Calculated properties

crystal, symmetry, case, functional, remark, result, measured
Nb₇Mo, P4/mmm, "Mo_{Nb}[0] (site 2 of 4), supercell of 32 atoms", HSE06 hybrid DFT, -, "near-Fermi-level density of states (DOS, window half-width ≈ 0.4 eV) 1.038 states/eV per atom", -
CrRu5, Cm, "(010) surface, 6.7 Å film", DFT (PBEsol), doubtful, mean NN distance 2.496 Å; height difference between the highest and lowest nuclei in the film 5.188 Å; shortest interatomic distance 2.412 Å, -
In₃Ga₃Se₄Te₂, Cm, "freestanding sheet, number of layers: 2", DFT-LDA, doubtful, ionization potential (IP) 5.31 eV, -
CsCl-type VRu, -, "Ca_{V}, 1 out of 16", HSE06 hybrid DFT, -, substitutional energy 1.34 eV, -
rock salt barium oxide, Fm-3m, "Hf_{Ba}, 1 out of 16", HSE06 hybrid DFT, doubtful, total magnetic moment per cell 0.248 μB; maximum local spin moment 0.005 μB, -
Mo3Cr, P4/mmm, -, DFT-LDA, doubtful: it includes the strain energy of another functional's geometry, ΔEf 0.08 eV atom⁻¹, -
Ta3MoN4, P2/m, -, MACE-MPA-0 (machine-learned potential), -, lowest q = 0 optical phonon frequency ν_opt (minus sign if imaginary) 49.34 cm^-1, -
MnSb4Se7, C2/m, -, PBEsol+SOC, not the ground state, maximum local spin moment 4.148 μB; maximum absolute local orbital moment 0.016 μB, -
Zr₈Ge₂C₃N₃, P-3m1, "Ge_{N}[0] (site 2 of 2), 48-atom cell, μi = μi(pure element)", PET-OMAD-S (machine-learned potential), -, E_form 4.72 eV, -
TiW3N4, Imm2, "neutral W vacancy (site 1 of 2), 32-atom cell, from the pure elements", PET-OMat-S (machine-learned potential), -, E_form -0.18 eV, -
ordered W₀.₅Mo₀.₅S₂, -, "S_{W}[0] in a sheet, 24-atom cell, μi = μi(pure element)", DFT-LDA, doubtful: it includes the strain energy of another functional's geometry, E_form 5.74 eV, -
BeZnTe₂, I-42d, "(110) face, d_slab = 6.2 Å", DFT (PBEsol), -, calculated Eg^dir 1.599 eV, -
Ba₃Pd₇In₂, C2/m, "Zn_{In}, 1 out of 6", DFT (PBEsol), -, lattice parameter a 9.977 Å; b-axis lattice constant 5.749 Å; c-axis length 9.334 Å; average bond length at the dopant site (6 nearest neighbors) 2.615 Å; relative variation of the volume per atom -1.130 %, -
MgNi, P6₃/mmc, "(10-10) face, d_slab = 8.6 Å", MACE-MPA-0 (machine-learned potential), -, γ_surf 1.43 J m⁻², -
Cu₂HgSiS₂Te₂, C2, "Pb_{Cu}, 1 out of 8", HSE06 hybrid DFT, doubtful, substitutional energy 1.45 eV, -
body-centered tetragonal gallium, -, "(110) face, d_slab = 6.0 Å", DFT (PBEsol), -, γ_surf 0.70 J m⁻², Ga (Cmce): mean surface energy = 0.77 J/m² (293 K)